First-principles data

With PBEsol, we obtain for AgCuIn2Se4 [I-4] (at 4 GPa) (remark: without LO-TO splitting) a highest optical phonon frequency at Γ of 232 cm⁻¹.

With r2SCAN, we obtain for TiRhNiCu [Pmmm] (remark: without LO-TO splitting) a highest optical phonon frequency at Γ of 265 cm⁻¹.

With PET-OMat-S (machine-learned potential), we obtain for Au1 Zn3 [Pm-3m, No. 221] (remark: without LO-TO splitting) a highest optical phonon frequency at Γ of 159 cm⁻¹.

Calculations on Al1 Mo3 Nb3 Ni1 [Pmm2, No. 25] with PET-OMat-S (machine-learned potential) (remark: without LO-TO splitting) yield a highest optical phonon frequency at Γ of 335 cm⁻¹.